| Crystal | Space group | Case | Theory | Remark | Result |
|---|---|---|---|---|---|
| YLa3O | Pm-3m | - | GGA-PBEsol | without LO-TO splitting | highest optical phonon frequency at Γ 292 cm^-1 |
| Ga3Co2Mn | P4/mmm | -2.4% biaxial strain parallel to (110) | r2SCAN+rVV10 | - | electronic density of states near the Fermi level (within about 0.2 eV) 0.367 states/eV per atom; near-E_F spin polarization -16.05 %; max. atomic spin moment m_s 3.080 μB; elastic strain energy 12.79 meV atom⁻¹; average in-plane stress (tensile positive) -7.353 GPa |
| GaNi2Mg | P4/mmm | - | vdW-DF-cx | - | atomic volume 12.8 A^3/atom |
| MgCaO2 | Pmmn | on the lattice of MgCdO2 | B3PW91 | - | theoretical minimum direct band gap 6.385 eV |